At the HSE06-D3(BJ)//r2SCAN+rVV10 level, the reaction BuCCH → C6H9* + H* (by C-H scission, opening one of the surface's Si-O bonds; BuCCH = 1-hexyne) on a-SiO2 (4.1 OH/nm²) (1.45 nm² cell) (remark: not checked against measurements; one patch of a glass that a learned potential made; the slab has a lower form) shows an energy of the adsorbed products relative to the separated reactants, with surface annealing of -0.42 eV.
According to RPBE//rev-vdW-DF2, the reaction Ru(MeCp)2* + O* → Ru(cyclo[C(CH2)CHCHCHCH])(MeCp)* + OH* on Ru(0001) (remark: this method puts whole depositions too far uphill) has a ΔE of reaction with adsorbates at infinite separation of -0.30 eV.
According to optB88-vdW//rev-vdW-DF2, the reaction NH* → H* + N* on Al/Rh-terminated RhAl(110) (remark: not checked against measurements) has a ΔE of reaction with adsorbates at infinite separation of 0.65 eV.
At the RPBE//r2SCAN+rVV10 level, the etch step *AlF2 + *F → AlF3(g) (the Al is an adatom, and takes F from the terrace) on RuAl(110) with 9.0 fluorine atoms per square nanometre on the terrace (1.00 nm² cell) (remark: not checked against measurements; its electronic state is in doubt; other bonds change too; r2SCAN+rVV10's magnetism here may be an artefact) shows a reaction energy including product desorption of -0.20 eV, an energy change of the surface reaction up to the adsorbed products, without desorption of -0.98 eV and a desorption energy of the volatile product of 0.78 eV.
According to RPBE//rev-vdW-DF2, MoOI(ads) → MoI(ads) + O(ads) on the Mo(110) surface (remark: this method puts whole depositions too far uphill) has a ΔE of reaction with adsorbates at infinite separation of -0.17 eV.
At the r2SCAN+rVV10 level, the reaction SiCl2* → SiCl* + Cl* (decomposition of an adsorbed fragment; the group's Cl moves to a surface Si atom that is two bonds from its site) bridging the two atoms of one dimer (Si and Si) on clean Si(001)-(2×1) apart from the reaction site (2.36 nm² cell) (remark: not checked against measurements; a state with two lone dangling bonds may have a lower, spin-polarized form) shows a reaction energy of -0.04 eV.
At the rev-vdW-DF2 on r2SCAN+rVV10 geometries level, the reaction Si-O + H2O → Si-OH + H-O of one molecule with one Si-O bond in Si4O5N2 with an amorphous structure (at one 1.62 Å bond picked as typical, with the attacked Si bonded to 4 O, and the leaving O to 2 Si at an angle of 128° to the bond) (remark: the same calculation in r2SCAN+rVV10 missed its lab check on reaction energies; a learned potential made the glass; other bonds change too) shows an energy of the product minus that of the free molecule plus the empty glass of 0.56 eV.
At the rev-vdW-DF2 level, the reaction (CH3)3CNH2* → (CH3)3CNH* + H* on Si-terminated tetragonal WSi2(112) (remark: not checked against measurements) shows a ΔE of reaction with adsorbates at infinite separation of -0.44 eV.
According to optB88-vdW//rev-vdW-DF2, the reaction BHCl2* → BHCl* + Cl* on Cu(111) (remark: not checked against measurements) has a ΔE of reaction with adsorbates at infinite separation of -0.09 eV.
According to RPBE//r2SCAN+rVV10, the reaction Hf(NMe2)4 → C8H23HfN4* + H* (by C-H scission, on the surface's metal atoms; Hf(NMe2)4 = tetrakis(dimethylamido)hafnium) on clean TiN(100) (1.16 nm² cell) (remark: not checked against measurements) has a reaction energy from the separated reactants to the adsorbed products of 1.18 eV.
At the rev-vdW-DF2 level, CH3C(C)CH(ads) → CH3CC(ads) + CH(ads) on mixed-terminated (Al/Ni) NiAl(110) (remark: not checked against measurements) shows a ΔE of reaction with adsorbates at infinite separation of 0.16 eV.
At the rev-vdW-DF2 level, the reaction SiH3SiH2SiH2* → SiH3SiH2* + SiH2* on Si-terminated MnP-type RhSi(011) (axes b < a < c) (remark: not checked against measurements; an adsorbate has partly split) shows a ΔE of reaction with adsorbates at infinite separation of -0.65 eV.
According to RPBE//r2SCAN+rVV10, the ligand transfer F* + BBr3 → Br* + BFBr2, which hands Br to a top Hf atom (originally bonded to 5 F and 3 O) on HfO2(-111) (monoclinic, fluorinated surface, 18.3 F/nm²) (1.31 nm² cell) (remark: not checked against measurements; a surface atom is also pulled from its site; the starting site has a lower form; the surface is metastable, as it has a lower form) has a ΔE from separated reactants to adsorbed products, prior to desorption of -0.26 eV.
At the PBE0-D3(BJ) on r2SCAN+rVV10 geometries level, the reaction Al-O + H2S → Al-SH + H-O of one molecule with one Al-O bond in Al2O3 with an amorphous structure (lowest found in a search over such bonds) (remark: the same calculation in r2SCAN+rVV10 missed its lab check on reaction energies; a learned potential made the glass; the search is unsure in glasses with a metal; the attacked bond doesn't fully break) shows an energy of the product minus that of the free molecule plus the empty glass of -0.20 eV.
According to r2SCAN+rVV10//rev-vdW-DF2, the reaction SiH2CH3* → SiHCH3* + H* on Ni-terminated δ-Ni2Si(100) (axes b < a < c) (remark: not checked against measurements) has a ΔE of reaction with adsorbates at infinite separation of 0.42 eV.
At the optB88-vdW//rev-vdW-DF2 level, the reaction Rh(MeCp)(chd)* + O* → Rh(cyclo[C(CH2)CHCHCHCH])(chd)* + OH* on Rh(111) (chd: 1,3-cyclohexadiene) (remark: this method puts whole depositions too far uphill) shows a ΔE of reaction with adsorbates at infinite separation of -1.91 eV.